Q: What does HSE06 give for a neutral Ir-on-Te antisite defect in trigonal Zr6IrTe2 (P31m) (27-atom host supercell)?
A: The density of states within about 0.4 eV of the Fermi energy is 0.585 states/eV per atom.